Computed values

| Compound | Symmetry | Case | Theory | Remark | Result |
|---|---|---|---|---|---|
| Cs2SeF4Cl2 | I4/m, No. 87 | (101) slab, 11.6 Å film | LDA | doubtful: it includes the strain energy of another functional's geometry | surface energy γ 0.12 J m⁻² |
| Hf3PtS4Te4 | P2/m | sheet, 2 layers | rVV10 | - | WF 5.10 eV |